Calculated properties

1. AcSCl (F-43m), ε_biax = +1% in the (111) plane: BEEF-vdW energy relative to the unstrained cell 1.085 meV/atom, mean in-plane stress, positive in tension 0.630 GPa
2. YAl3O6 (yttrium aluminum oxide) (R3), +0.75% [0001] uniaxial strain: SCAN+rVV10 energy relative to the unstrained cell 0.425 meV/atom, uniaxial stress, positive in tension 2.205 GPa
3. L10 NiFe, +3% [100] uniaxial strain: TPSS (remark: doubtful) energy relative to the unstrained cell 9.135 meV/atom
4. 3R-YCuO2, ε_biax = +2.4% in the (0001) plane: PET-OMAD-S+D3(BJ) (machine-learned potential) energy relative to the unstrained cell 10.41 meV/atom, mean in-plane stress, positive in tension 4.522 GPa
5. MgHgTe2 (P-4m2), +1% biaxial strain in the (001) plane, other dimensions held: BLYP energy relative to the unstrained cell 1.557 meV/atom, mean in-plane stress, positive in tension 0.679 GPa
6. Al2GaB2P5 (Cm), +4.5% [010] uniaxial strain: PBEsol energy relative to the unstrained cell 16.47 meV/atom, uniaxial stress, positive in tension 6.903 GPa
7. wurtzite MgSe (P63mc), +2.4% biaxial strain in the (10-10) plane: WC energy relative to the unstrained cell 5.770 meV/atom, mean in-plane stress, positive in tension 1.485 GPa
8. mercuric telluride (P3221), +2.4% shear deformation between [11-20] and [0001]: MACE-MPA-0 (machine-learned potential) energy relative to the unstrained cell 0.788 meV/atom, shear stress 0.316 GPa
9. boron nitride (Fmm2), +3.6% shear deformation between [001] and [010]: LDA energy relative to the unstrained cell -0.135 meV/atom, shear stress -0.136 GPa
10. Ga2AlP3 (gallium aluminum phosphide) (P3m1), ε_biax = -1% in the (0001) plane: r2SCAN energy relative to the unstrained cell 2.798 meV/atom, mean in-plane stress, positive in tension -2.146 GPa
11. Ba2PbF6 (barium lead fluoride) (Immm), ε_biax = +0.8% in the (010) plane: MS-B86bl energy relative to the unstrained cell 0.493 meV/atom, mean in-plane stress, positive in tension 0.753 GPa
12. cubic monocalcium silicate perovskite (Pm-3m), under biaxial strain of +4.5% in the (110) plane, other dimensions fixed: CHGNet 0.3.0+D3(BJ) (machine-learned potential) energy relative to the unstrained cell 54.79 meV/atom, mean in-plane stress, positive in tension 20.07 GPa
13. ordered Ge0.75Si0.25 (R3m), under biaxial strain of +2% in the (0001) plane, other dimensions fixed: LDA energy relative to the unstrained cell 10.10 meV/atom, mean in-plane stress, positive in tension 3.506 GPa
14. alpha-arsenic(III) telluride, -3% [001] uniaxial strain: SevenNet-l3i5+D3(BJ) (machine-learned potential) energy relative to the unstrained cell 1.152 meV/atom, uniaxial stress, positive in tension -0.443 GPa
15. Zr3SSe5 (P3m1), +2% biaxial strain in the (0001) plane: rVV10 energy relative to the unstrained cell 7.915 meV/atom, mean in-plane stress, positive in tension 2.403 GPa
16. Bi3InS6 (bismuth indium sulfide) (R3m), ε_biax = +3% in the (0001) plane: LDA energy relative to the unstrained cell 13.31 meV/atom, mean in-plane stress, positive in tension 2.934 GPa
17. Ti6SeO5 (P-62m), -1% biaxial strain in the (10-10) plane: r2SCAN energy relative to the unstrained cell 3.026 meV/atom, mean in-plane stress, positive in tension -4.593 GPa
18. AgIn3Sb2Te2 (P-4m2), ε_biax = +3% in the (001) plane: GAM energy relative to the unstrained cell 8.234 meV/atom, mean in-plane stress, positive in tension 1.137 GPa
19. Al4PAs2Sb (R3m), +3% [0001] uniaxial strain: SCAN energy relative to the unstrained cell 8.270 meV/atom, uniaxial stress, positive in tension 3.953 GPa
20. cubic perovskite strontium metasilicate, +1.5% [110] uniaxial strain: r2SCAN+rVV10 energy relative to the unstrained cell 2.838 meV/atom, uniaxial stress, positive in tension 5.998 GPa
21. wurtzite-derived Zn2PN3, uniaxial [100] strain of +2%, laterally clamped: LDA energy relative to the unstrained cell 4.440 meV/atom, uniaxial stress, positive in tension 6.827 GPa
22. tricalcium dinitride (P-3m1), ε_biax = -1.2% in the (10-10) plane: r2SCAN energy relative to the unstrained cell 0.774 meV/atom, mean in-plane stress, positive in tension -0.596 GPa
23. NaBi2TaO6 (sodium bismuth tantalum oxide) (R3), ε_biax = +1.5% in the (10-10) plane: AM05 energy relative to the unstrained cell 1.918 meV/atom, mean in-plane stress, positive in tension 1.367 GPa
24. ordered CdS0.5Se0.5 (I41/amd), ε_biax = -0.75% in the (001) plane: CHGNet 0.3.0 (machine-learned potential) energy relative to the unstrained cell 0.272 meV/atom, mean in-plane stress, positive in tension -0.175 GPa
25. mercuric cyanamide (P21/c), +2.4% [001] uniaxial strain: r2SCAN+rVV10 energy relative to the unstrained cell 0.591 meV/atom, uniaxial stress, positive in tension 0.526 GPa
26. Cs4RbCuO2Te (P4/mmm), +3.38% shear deformation between [110] and [001]: r2SCAN energy relative to the unstrained cell 0.731 meV/atom, shear stress 0.189 GPa
27. Zn3MoO6 (R3), -1% biaxial strain in the (0001) plane: PET-MAD-S 1.6 (machine-learned potential) energy relative to the unstrained cell 1.860 meV/atom, mean in-plane stress, positive in tension -2.759 GPa
28. Zn3S2Te (I-4m2), ε_biax = +1.2% in the (001) plane: r2SCAN energy relative to the unstrained cell 1.566 meV/atom, mean in-plane stress, positive in tension 1.003 GPa
29. ilmenite-type zinc tin trioxide, +3.6% [0001] uniaxial strain: PBEsol energy relative to the unstrained cell 7.681 meV/atom, uniaxial stress, positive in tension 6.038 GPa
30. InGa2AlO6 (R-3), -0.75% biaxial strain in the (0001) plane: MACE-MPA-0 (machine-learned potential) energy relative to the unstrained cell 1.760 meV/atom, mean in-plane stress, positive in tension -3.516 GPa
31. Al5C3N (P63mc), ε_biax = -1% in the (0001) plane: PET-MAD-S 1.6+D3(BJ) (machine-learned potential) energy relative to the unstrained cell 3.047 meV/atom, mean in-plane stress, positive in tension -4.399 GPa
32. RbKAuAs (rubidium potassium gold arsenide) (P21/m), under biaxial strain of -2.25% in the (010) plane, other dimensions fixed: PBEsol energy relative to the unstrained cell 6.030 meV/atom, mean in-plane stress, positive in tension -1.506 GPa